formula & symmetry & theory & result \\
\hline
Pd$_2$Pt$_6$Cu & No. 187 & DFT (r2SCAN) & average interband contribution to Im(ε) in the 800–2500 nm range 56 \\
LaCo$_2$GeP & No. 107 & DFT (r2SCAN) & CIE L* 70; a* 6; b* -2; colour coordinate C* (CIELAB) 6 \\
Sc$_4$AuGaO & No. 63 & DFT (r2SCAN) & shortest Sc–O distance 2.16 Å; shortest Sc–Au distance 2.63 Å; shortest Sc–Ga distance 2.74 Å \\
SrCu$_4$Al$_8$ & No. 139 & DFT (r2SCAN) & absolute value of the nuclear quadrupole coupling constant of copper 11.1 MHz; maximum copper nuclear quadrupole resonance (NQR) frequency 5.96 MHz \\
ZnMnO$_3$ & No. 62 & r2SCAN+U & mean Bader basin volume V$_{Bader}$ of Zn 8.5 Å3; mean Bader basin volume V$_{Bader}$ of Mn 6.6 Å3; mean Bader basin volume V$_{Bader}$ of O 10.3 Å3 \\
Mn2C & Pbcn & DFT (r2SCAN) & formation energy from the elements -0.05 eV per atom \\
SrCrF5 & C2/c & r2SCAN+U & single-crystal elastic constant C46 -12.7 GPa \\
TiPdCuGa & F-43m & DFT (r2SCAN) & CIE L* 70; a* 4; b* -1; colour coordinate C* (CIELAB) 4 \\
RbRuCl$_6$ & No. 166 & r2SCAN+rVV10 & cell volume per atom 26.4 A^3/atom \\
Sr$_3$Rh$_2$O$_6$ & No. 167 & DFT (r2SCAN) & electric field gradient V$_{zz}$ at Sr 5.86 ×10²¹ V/m²; asymmetry parameter η of the Sr EFG tensor 0.97; absolute value of the nuclear quadrupole coupling constant of strontium 43.2 MHz; maximum strontium nuclear quadrupole resonance (NQR) frequency 6.61 MHz; electric field gradient V$_{zz}$ at O -8.95 ×10²¹ V/m²; asymmetry parameter η of the O EFG tensor 0.31 \\
Ba$_3$Au$_4$ & No. 148 & DFT (r2SCAN) & Au–Au nearest-neighbor distance 3.13 Å; shortest Ba–Au distance 3.21 Å \\
Sc3IrAl3Si2 & P-62m & DFT (r2SCAN) & cell volume per atom 17.1 A^3/atom \\
NbBeBi & No. 63 & r2SCAN+rVV10 & optical reflectivity R at 450 nm 50 %; optical reflectivity R at 550 nm 49 %; optical reflectivity R at 633 nm 49 %; optical reflectivity R at 650 nm 49 % \\
RbBeTiSe$_3$ & No. 11 & r2SCAN+rVV10 & mean Bader basin volume V$_{Bader}$ of Rb 26.9 Å3; mean Bader basin volume V$_{Bader}$ of Be 2.3 Å3; mean Bader basin volume V$_{Bader}$ of Ti 10.6 Å3; mean Bader basin volume V$_{Bader}$ of Se 34.0 Å3 \\
U$_2$Tc$_3$Si$_5$ & No. 128 & DFT (r2SCAN) & formation energy from the elements -0.60 eV per atom \\
TlSe-type InGaSe2 & I4/mcm & r2SCAN+rVV10 & bulk resistivity times mean free path along the axis where the product is largest 912 ×10⁻¹⁶ Ω m² \\